## Au3TaSeS3 (space group R3m)
WC results
remark: doubtful: it includes the strain energy of another functional's geometry
mixing energy relative to Au₃TaSe₄ and Au₃TaS₄ in the P-43m structure: -3.251 meV atom⁻¹